Computed values

AlN(10-10) with 1 ML NH2 atop surface Al and 1 ML H atop surface N (one per site), band of the symmetric N-H stretch of NH2 bonded to Al and Hf (one mode per cell) at the reacting site before the step N-H* + N-Hf(NH2)3* → (N)2Hf(NH2)2* + NH3 (earlier: HfCl4 binds at N-H and loses Cl as HCl, then NH3 replaces the grafted group's Cl with NH2, releasing HCl (three times)), lateral cell size 0.9 nm² by GGA-PBEsol (remark: another conformer than in r2SCAN+rVV10) -> mean length of the bonds involved in the stretch 1.029 Å
pristine MgO(100), band of the O-Si stretch of Si bonded to three C and O (one mode per cell) at the reacting site after the step SiMe3(NMe2) → SiMe3* + NMe2*, lateral cell size 1.4 nm² by HSE06-D3(BJ) (remark: the product may have lower forms) -> mean length of the bonds involved in the stretch 1.689 Å